rev-vdW-DF2 gives an ordered monolayer of the aminosilane C8H21NSi (O-H* + R-SiMe2(NMe2) → O-SiMe2R* + HNMe2, R = butyl) on hydroxylated α-Al2O3(1-102) with terminal and bridging OH densities of 4.1 and 4.1 nm⁻² respectively (2.74 molecules per nm², 2 per cell) (remark: this kind of calculation missed its lab check; such changes were mostly too negative) a work function change upon coating (vacuum level shift, no band bending) of 0.22 eV. r²SCAN+rVV10 on rev-vdW-DF2 geometries predicts that an ordered monolayer of the thiol C6H5F9S (R-SH → RS* + ½ H2, R = 1H,1H,2H,2H-perfluorohexyl) on pristine Cu(100) (3.16 molecules per nm², 1 per cell) (remark: this kind of calculation missed its lab check; without the metal adatoms that real thiolates bind; such changes were mostly too negative) has a ΔWF upon coating of 0.07 eV. r²SCAN+rVV10 on rev-vdW-DF2 geometries predicts that an ordered monolayer of the phosphonic acid C11H23O3P (R-PO(OH)2 → RPO3H* + H*, R = undec-10-enyl, H* on a surface anion) on ZrO2(-111) (monoclinic, clean surface) (4.51 molecules per nm², 2 per cell) (remark: this kind of calculation missed its lab check; such changes were mostly too negative; a proton has passed between the heads, so the equation gives their average form) has a work function change upon coating (vacuum level shift, no band bending) of -0.71 eV. optB88-vdW on rev-vdW-DF2 geometries predicts that an ordered monolayer of the carboxylic acid C7H5F9O2 (R-COOH → RCOO* + H*, R = 1H,1H,2H,2H-perfluorohexyl, H* on a surface anion) on uncovered (110) surface of TiO2 with the rutile structure (2.09 molecules per nm², 2 per cell) (remark: this kind of calculation missed its lab check; sensitive to the slab's thickness; such changes were mostly too negative) has a work function change upon coating (vacuum level shift, no band bending) of -0.85 eV.